DFT results

At the r²SCAN level, Hg2 S1 Te1 (space group Cm) shows an average nearest-neighbor distance at the 4-coordinate Hg site of 2.717 angstrom.

At the GGA-PBEsol level, Cd1 Hg1 S2 (space group Cm) shows an average nearest-neighbor distance at the 4-coordinate Hg site of 2.547 angstrom.

At the GGA-PBEsol level, Cd4 Hg3 Se1 Te6 (space group Cm) shows an average nearest-neighbor distance at the 4-coordinate Hg site of 2.804 angstrom.

At the GGA-PBE level, Hg3 O8 Zn5 (space group Pm) shows an average nearest-neighbor distance at the 4-coordinate Hg site of 2.288 angstrom.

At the GGA-PBEsol level, Hg4 Pb4 S7 Se1 (space group Cm) shows an average nearest-neighbor distance at the 4-coordinate Hg site of 2.569 angstrom.

According to r²SCAN, Hg4 S2 Se1 Te1 (space group Cm) has an average nearest-neighbor distance at the 4-coordinate Hg site of 2.675 angstrom.

At the GGA-PBE level, Hg5 Mn1 Se2 Te4 (space group Cm) shows an average nearest-neighbor distance at the 4-coordinate Hg site of 2.833 angstrom.

At the GGA-PBE level, Hg5 Mg1 S6 (space group Cm) shows an average nearest-neighbor distance at the 4-coordinate Hg site of 2.590 angstrom.

According to GGA-PBEsol, Hg2 Se1 Te1 (space group P2) has an average nearest-neighbor distance at the 4-coordinate Hg site of 2.848 angstrom.

According to GGA-PBE, Hg5 Se2 Te3 (space group Cm) has an average nearest-neighbor distance at the 4-coordinate Hg site of 2.817 angstrom.